Calculated properties

[GGA-PBEsol] Pt2PdGe in Fmmm, neutral V(Pt) defect (13-fold site), 32-atom supercell, elemental reference states: formation energy = 0.9 eV
[r²SCAN] BaSn2Ge2 (100) surface in I4/mmm, d_slab = 9.8 Å (remark: doubtful): density of states within about 0.2 eV of the Fermi level = 0.426 states/eV per atom
[WC] BiInS3 (001) surface in Pnma, d_slab = 19.5 Å: electron affinity = 4.3 eV
[HSE12s] Ca2LaIr (110) surface in Pnma, d_slab = 8.9 Å (remark: doubtful: it includes the strain energy of another functional's geometry): surface energy = 0.6 J/m²
[PBEsol+D3] CdInSbSe, (11-20) surface slab, thickness ≈ 9 Å, indices referred to the ordered cell: electron affinity = 4.0 eV
[HSE] Y3Te2Se in I4/mmm, (110) surface, 8.9 Å film: density of states within about 0.2 eV of the Fermi level = 0.453 states/eV per atom
[r²SCAN] Ti2Ag in I4/mmm, Re(Ti) defect, on 1 of 18 sublattice sites: lattice constant a = 2.837 Å, lattice constant c = 12.56 Å, mean distance from the doped site to its 12 nearest neighbours = 2.839 Å, change in volume per atom = -1.347 %
[HSE] LaAgZn2 (001) surface in Pnma, d_slab = 5.1 Å: calculated band gap = 0.0 eV